When Mn₃Si (space group Pmmn) is calculated with GGA-PBEsol (remark: doubtful), the incompressibility is 179 GPa.

We ran r2SCAN+rVV10 on the (10-10) surface of Nb6FeAs2 (space group P-62m) (12.2 Å film) and found that its density of states within about 0.2 eV of the Fermi energy is 0.707 states/eV per atom.